DFT results

Within DFT-HSE06, Rh4GaAlSn2 [Pmmm] is found to have a softest optical mode frequency at q = 0 (negative if unstable) of 73.71 cm⁻¹.
rhombohedral LaNiAl4Ge2 [#166] (+2% biaxial strain in the (0001) plane) was studied in DFT-PBEsol, where its softest optical mode frequency at q = 0 (negative if unstable) equals 72.03 cm⁻¹.